Calculated properties

PBEsol ΔSCF on HSE06 geometries predicts that an O atom (bonded to 3 Al at 1.77 to 1.85 Å; 2.7 Å from the defect's centre; 2.4 Å into the amorphous Al2O3 from the interface) at an O vacancy (charge -1; spin moment 1 μB; at the interface) in a stack of orthorhombic Hf0.5Zr0.5O2(100) film on an amorphous Al2O3 substrate (remark: atoms' shifts narrowly missed their lab check; one small model of the interface; the alloy is an ordered stand-in) has an initial-state contribution to the O 1s core-level shift relative to the same atom without the defect of -0.07 eV and an O 1s chemical shift due to final-state effects, relative to the same atom in the defect-free system of -0.29 eV.

binary-encounter-Bethe (BEB) theory on G0W0 levels//ωB97X-D3(BJ) predicts that gaseous AsI (name: arsenic monoiodide) (remark: not checked against measurements) has a total electron impact ionisation cross-section at 70 eV of 9.75 Å², a total electron impact ionisation cross-section at 100 eV of 8.78 Å², a total electron impact ionisation cross-section at 200 eV of 6.25 Å², a total electron impact ionisation cross-section at 500 eV of 3.37 Å² and a total electron impact ionisation cross-section at 1000 eV of 1.97 Å².